Q: What does DFT (PBEsol) give for AuAgPt6 in P4/mmm, no. 123 (+3% biaxial strain in the (001) plane, other dimensions held)?
A: The density of states within about 0.2 eV of the Fermi level is 1.002 states/eV per atom and the mean in-plane stress, positive in tension is 12.88 GPa.

Q: What does DFT (PBEsol) give for ordered IrGa0.2Al0.8 in P4/mmm, no. 123?
A: The density of states within about 0.2 eV of the Fermi level is 0.354 states/eV per atom, the shear modulus (Hill average) is 95.14 GPa, the Young's modulus (Hill average) is 252.8 GPa, the elastic constant C11 is 329.3 GPa, the elastic constant C12 is 211.0 GPa and the elastic constant C13 is 195.1 GPa.

Q: What does WC give for Ni2PdTa in P4/mmm, no. 123?
A: The density of states within about 0.2 eV of the Fermi level is 1.288 states/eV per atom and the mean Fermi velocity is 1.923 10⁵ m/s.

Task: estimate the DFT (PBEsol) result for RuTl2Cl2Br4 in C2/m, no. 12 (-2.25% biaxial strain in the (010) plane, other dimensions held).
Answer: density of states within about 0.2 eV of the Fermi level 0.533 states/eV per atom, spin polarisation near the Fermi level -79.74 %, largest spin moment on one atom 1.249 μB, energy relative to the unstrained cell 4.673 meV/atom and mean in-plane stress, positive in tension -1.220 GPa

Q: What does hybrid DFT (HSE06) give for ZnPt2Co in P4mm, no. 99?
A: The density of states within about 0.2 eV of the Fermi level is 0.296 states/eV per atom, the spin polarisation near the Fermi level is -4.31 % and the largest spin moment on one atom is 2.344 μB.

Q: What does DFT (r2SCAN) give for TiWSr2O6 in C2/m, no. 12 (-0.8% uniaxial strain along [100])?
A: The density of states within about 0.2 eV of the Fermi level is 0.285 states/eV per atom, the energy relative to the unstrained cell is 0.661 meV/atom and the uniaxial stress, positive in tension is -1.985 GPa.

Task: estimate the hybrid DFT (HSE06) result for CsCl-type IrTi.
Answer: density of states within about 0.2 eV of the Fermi level 0.771 states/eV per atom

Task: estimate the DFT (r2SCAN) result for EuNi4Sb2 in R-3m.
Answer: density of states within about 0.2 eV of the Fermi level 0.807 states/eV per atom, spin polarisation near the Fermi level 32.32 % and largest spin moment on one atom 6.887 μB